We ran r²SCAN+U on a (10-10) slab of Mg2Ni2Ta2O9 (P-3c1) and found that its surface energy per unit area is 1.31 J m⁻².
When the (100) surface of MnCo8 (I4/mmm) is calculated with r²SCAN, the surface energy per unit area is 2.54 J m⁻².
We ran LDA on a (010) slab of TiTe5 (Cmcm) and found that its surface energy per unit area is 0.09 J m⁻².
We ran r²SCAN on a (01-12) slab of Pt2Au (P-3m1) and found that its surface energy per unit area is 1.45 J m⁻².
When the (11-1) surface of NiCu4Al5 (C2/m) (no spin) is calculated with r²SCAN, the surface energy per unit area is 1.66 J m⁻².
We ran r²SCAN on a (121) slab of La2Ga4O9 (Pbam) (remark: perhaps lowered by a distortion) and found that its surface energy per unit area is 0.97 J m⁻².
When a (10-11) slab of Mo3N2 (R-3m) is calculated with PBEsol, the surface energy per unit area is 2.78 J m⁻².
When a (10-11) slab of WC-type vanadium nitride is calculated with r²SCAN, the surface energy per unit area is 3.28 J m⁻².
We ran r²SCAN+rVV10 on a (201) slab of MnGe2Se4 (C2/m) and found that its surface energy per unit area is 0.30 J m⁻².
When a (10-17) slab of Hf2Nb2C3 (R-3m) is calculated with r²SCAN, the surface energy per unit area is 2.08 J m⁻².
We ran r²SCAN+rVV10 on a (33-1) slab of Mg2ZnS3 (Cc) and found that its surface energy per unit area is 0.74 J m⁻².
We ran r²SCAN on a (311) slab of yttrium dialuminide (Fd-3m) and found that its surface energy per unit area is 1.40 J m⁻².